DFT results

According to r²SCAN, the (102) surface plane of warwickite-type MgGaO(BO3) (terminated by MgGa over MgGaO8) has a γ_surf of 1.39 J m⁻².
According to r²SCAN, the (001) surface of AgCuInF6 in C2/c (ending in half a plane of Ag over F) has a γ_surf of 0.28 J m⁻².
At the r²SCAN level, the (111) surface plane of indium metal in Fm-3m (terminated by In over In) shows a γ_surf of 0.34 J m⁻². In experiments on In (I4/mmm), the mean surface energy is 0.63 J/m² (generally measured just below the melting point).
According to r²SCAN, the (001) surface plane of AgHg2GaS4 in I-42m (terminated by a half-occupied layer of Hg over 2 S) has a γ_surf of 0.18 J m⁻².
At the r²SCAN level, the (110) surface plane of BaMg2Si2O7 in C2/c (terminated by a half-occupied layer of O over O) shows a γ_surf of 0.93 J m⁻².
According to r²SCAN, the (10-10) surface plane of BaCu2GeS4 in P3_121 (terminated by S over S and BaCu) has a γ_surf of 0.62 J m⁻².
At the r²SCAN level, the (110) surface plane of Cu2MnSiSe4 in Pmn2_1 (terminated by MnSe over CuSe) shows a γ_surf of 0.28 J m⁻².
At the r²SCAN+U level, the (100) surface plane of CuNiFe4O8 in C2/m (terminated by a half-occupied layer of Fe2O2 over O) shows a γ_surf of 1.31 J m⁻².